{"compound": "TaLaSr2O6", "space_group": "C2/m, No. 12", "method": "SevenNet-0 (machine-learned potential)", "incompressibility [GPa]": 120}
{"compound": "Ir2Ni", "space_group": "P-3m1, No. 164", "method": "r²SCAN", "incompressibility [GPa]": 324}
{"compound": "NiV3Hf2", "space_group": "R-3m, No. 166", "method": "r2SCAN+rVV10", "ΔH_f [eV per atom]": -0.17}
{"compound": "ZnSiSb2", "space_group": "I-42d", "method": "PET-OMAD-S (machine-learned potential)", "ΔH_f [eV per atom]": 0.05}
{"compound": "Al4Ga3InLa2", "space_group": "Amm2, No. 38", "system": "-1.6% uniaxial strain parallel to [001]", "method": "SevenNet-l3i5 (machine-learned potential)", "V/N [A^3/atom]": 21.5}
{"compound": "AlBNAs", "space_group": "R3m, No. 160", "system": "(11-20) biaxial strain, ε = -2%", "method": "HSE", "computed direct gap E_g,dir [eV]": 1.575}
{"compound": "Mg2NbZn3", "space_group": "P4/mmm", "method": "AM05", "ΔH_f [eV per atom]": -0.03}
{"compound": "Al2InPAs2", "space_group": "I-4m2, No. 119", "system": "P = 1 GPa", "method": "r²SCAN", "V/N [A^3/atom]": 23.4}